DFT results

formula & symmetry & system & theory & remark & surface energy [J/m2] & lab value \\
\hline
AgPb & Pm$\bar{3}$m, #221 & (110) face, 15.5 Å film & LDA & doubtful: it includes the strain energy of another functional's geometry & 0.68 & - \\
KNaGe$_{7}$ & P3m1, #156 & (11$\bar{2}$0) face, 9.4 Å film & r²SCAN & doubtful: it includes the strain energy of another functional's geometry & 0.33 & - \\
Fe$_{3}$PtPd$_{2}$ & P4/mmm, #123 & (110) face, 7.7 Å film & PBE & - & 1.90 & - \\
VSiC$_{2}$ & R3m, #160 & (11$\bar{2}$0) face, 4.6 Å film & PBEsol & - & 2.29 & - \\
Au$_{2}$O$_{3}$ & Fdd2, #43 & (010) face, 12.8 Å film & LDA & doubtful: it includes the strain energy of another functional's geometry & 1.61 & - \\
Ba$_{4}$HgCdSn$_{2}$ & R$\bar{3}$m, #166 & (10$\bar{1}$0) face, 3.5 Å film & PBE & - & 0.46 & - \\
Sb2InP3 & P-6m2 & (11-20) surface, 9.2 Å film & PBE+D3(BJ) & doubtful: it includes the strain energy of another functional's geometry & 0.45 & - \\
α-cristobalite SiO$_{2}$ & - & (001) face, 7.0 Å film & rev-vdW-DF2 & doubtful: it includes the strain energy of another functional's geometry & 1.96 & SiO2 (amorphous): mean surface energy = 0.27 J/m² (surface enthalpy) \\
GaAlPSb & P3m1 & (11-20) surface, 16.4 Å film & PBEsol+D3(BJ) & doubtful: it includes the strain energy of another functional's geometry & 0.70 & - \\
beta-NaS & P6$_{3}$/mmc, #194 & (11$\bar{2}$0) face, 6.7 Å film & PBE & doubtful: it includes the strain energy of another functional's geometry & 0.44 & - \\
NaAlAsI & Fmmm, #69 & (110) face, 8.8 Å film & PET-OMAD-S (machine-learned potential) & - & 0.34 & - \\
YPaO$_{4}$ & I4$_{1}$/amd, #141 & (110) face, 7.5 Å film & SCAN & doubtful: it includes the strain energy of another functional's geometry & 1.39 & - \\
ordered Sn$_{0.5}$Si$_{0.5}$O$_{2}$ & Cmmm, #65 & (010) face, 12.9 Å film & PBE & doubtful: it includes the strain energy of another functional's geometry & 1.04 & - \\
ordered W$_{0.8}$Mo$_{0.2}$ & R$\bar{3}$m, #166 & (0001) face, 18.2 Å film & r²SCAN & - & 3.79 & - \\
LaPdGa3 & I-4m2 & (100) surface, 6.3 Å film & LDA & - & 1.32 & - \\
TiNbO$_{4}$ & Cmmm, #65 & (100) face, 9.9 Å film & MACE-MPA-0 (machine-learned potential) & - & 0.64 & - \\
Ga2Al3As5 & Cm & (11-20) surface, 4.0 Å film & r²SCAN & - & 0.64 & - \\
W & Im-3m & (111) surface, 22.8 Å film & SevenNet-0 (machine-learned potential) & - & 4.42 & W (Im-3m): mean surface energy = 2.9 J/m² \\
alpha-TiPd & - & (100) face, 11.5 Å film & optB86b-vdW & doubtful: it includes the strain energy of another functional's geometry & 2.06 & - \\
PtNiGeSi & P2$_{1}$, #4 & (100) face, 9.7 Å film & PBE & - & 0.61 & - \\
trirutile-type MgBi$_{2}$O$_{6}$ & - & (100) face, 7.3 Å film & LAK & doubtful: it includes the strain energy of another functional's geometry & 1.17 & - \\
CuO & P42/mmc & (101) surface, 5.1 Å film & LDA & doubtful: it includes the strain energy of another functional's geometry & 0.87 & - \\
Li$_{3}$Zn$_{2}$SbO$_{6}$ & C2/m, #12 & (010) face, 4.6 Å film & PBE & - & 0.92 & - \\
bcc Fe & Im-3m & (111) surface, 12.1 Å film & PBE & doubtful: it includes the strain energy of another functional's geometry & 2.78 & Fe (Im-3m): mean surface energy = 2.1 J/m² (generally measured just below the melting point) \\
hcp Cu & - & (0001) face, 8.3 Å film & PBEsol & - & 1.60 & Cu (Fm-3m): mean surface energy = 1.7 J/m² (solid-vapor) \\
C40 NbSi2 & P6422 & (0001) surface, 8.8 Å film & vdW-DF-C09 & doubtful: it includes the strain energy of another functional's geometry & 2.72 & - \\
HgGeNAs & P3m1 & (11-20) surface, 7.7 Å film & TPSS & doubtful: it includes the strain energy of another functional's geometry & 0.31 & - \\
TaW & Cmmm, #65 & (010) face, 9.3 Å film & r²SCAN & - & 2.90 & - \\
Mg2Si & Fm-3m & (111) surface, 11.0 Å film & PBEsol & - & 0.67 & - \\
Ta$_{2}$MoCo & Fm$\bar{3}$m, #225 & (110) face, 8.9 Å film & PBEsol & doubtful: it includes the strain energy of another functional's geometry & 2.96 & - \\
PdNiGe$_{2}$ & Pmn2$_{1}$, #31 & (100) face, 7.1 Å film & PW91 & doubtful: it includes the strain energy of another functional's geometry & 1.27 & - \\
zincblende TaC & - & (110) face, 8.5 Å film & PBE & doubtful: it includes the strain energy of another functional's geometry & 2.32 & TaC (phase not stated): mean surface energy = 1.29 J/m² (1373 K) \\